LaCa<sub>3</sub>Sb<sub>3</sub> (space group R-3) | r2SCAN+rVV10 | enthalpy of formation -1.19 eV/atom
Cu<sub>8</sub>Bi<sub>22</sub>YGdO<sub>48</sub> (space group P1) | r2SCAN+U | elastic shear modulus 31 GPa | elastic modulus (E) 79 GPa
SrLiAs (space group P6<sub>3</sub>/mmc) | r2SCAN+rVV10, without spin-orbit coupling, at 300 K | electron density-of-states effective mass 1.32 m₀ | m*<sub>DOS</sub>,h 0.87 m₀
NiMg<sub>3</sub>O<sub>4</sub> (space group Pm-3m) | r2SCAN+U+rVV10 | calculated energy band gap 3.91 eV
Al<sub>2</sub>NiFe (space group Fm-3m), neutral iron vacancy defect (VFe) | r2SCAN with the RPA's correction | iron vacancy energy E<sub>vac</sub> with the random-phase approximation (RPA) correction -0.24 eV
VTi<sub>3</sub>O<sub>6</sub> (space group R3) | DFT (r2SCAN) | ρ<sub>calc</sub> 4.68 g cm⁻³ | atomisation energy per atom 6.65 eV/atom | DOS at E<sub>F</sub> 0.186 per eV per atom
calcium pyrovanadate (space group P-1) | a search for hops corrected in HSE06 (with a learned potential, which alone relaxed some or all structures) | HSE06 migration barrier of interstitial Cu along the lowest-energy path 0.83 eV
Ta<sub>12</sub>Ag<sub>13</sub>N<sub>11</sub> (space group P-3m1) | DFT (r2SCAN) | enthalpy of formation -0.79 eV/atom
V<sub>3</sub>Hf<sub>2</sub>N<sub>5</sub> (space group C2/m), (010) slab | DFT (r2SCAN) | vacuum work function 2.57 eV
GaNi<sub>4</sub>La (space group Cmmm) | DFT (r2SCAN) | magnetization M 0.00 Bohr magnetons per atom
SbO<sub>5</sub>As (space group C2/c), (110) slab | HSE06, with the vacuum from r2SCAN+rVV10 | hybrid-functional (HSE06) electron affinity at the most stable facet 7.54 eV
K3Sr16Sm5SbAsS22 (space group Cm) | r2SCAN+rVV10 | cell volume per atom 27.2 Å³/atom
Ca<sub>3</sub>V<sub>12</sub>O<sub>32</sub>B (space group P1) | hybrid DFT (HSE06) | cell volume per atom 13.6 Å³/atom
AlZnLiS<sub>3</sub> (space group P2<sub>1</sub>), (100) slab | DFT (r2SCAN) | specific surface energy 0.48 J m⁻²
Nb<sub>3</sub>Ti<sub>8</sub>SbO<sub>26</sub> (space group P2/m) | DFT (r2SCAN) | cell volume per atom 12.8 Å³/atom
Sn<sub>2</sub>In<sub>3</sub>Zn<sub>2</sub>N<sub>7</sub> (space group P3), (21-30) slab | r2SCAN+rVV10 | specific surface energy 1.66 J m⁻²
Ca2MgSeS2 (space group P3m1) | DFT (r2SCAN) | enthalpy of formation -2.12 eV/atom
In<sub>3</sub>IrB<sub>4</sub>O<sub>12</sub> (space group P-1) | DFT (r2SCAN) | K<sub>0</sub> 188 GPa
rhodium orthovanadate (space group Cmcm) | DFT (r2SCAN) | calculated energy band gap 0.77 eV
BiCa<sub>2</sub>Br (space group I4<sub>1</sub>/amd) | DFT (r2SCAN) | magnetization M 0.00 Bohr magnetons per atom
Hf5Hg3N3 (space group R3m) | DFT (r2SCAN) | cell volume per atom 16.0 Å³/atom
WV<sub>4</sub>Pa<sub>3</sub>YSi<sub>3</sub>O<sub>28</sub> (space group P1) | r2SCAN+U | elastic shear modulus 25 GPa | elastic modulus (E) 65 GPa
Ti<sub>3</sub>Rh<sub>2</sub>Cl<sub>18</sub> (space group I4<sub>1</sub>22), (001) slab | DFT (r2SCAN) | molecular H<sub>2</sub> adsorption energy (DFT, r2SCAN) -0.61 eV
Nb<sub>28</sub>Ba<sub>7</sub>O<sub>43</sub> (space group P2/m), (111) slab | DFT (r2SCAN) | specific surface energy 1.77 J m⁻²